First-principles data

HfO2 (Pca21), Zr on Hf's site by HSE06 (remark: the carriers may be the host's own; a charge may not be stable; a further charge may be stable) → lowest stable charge -4 e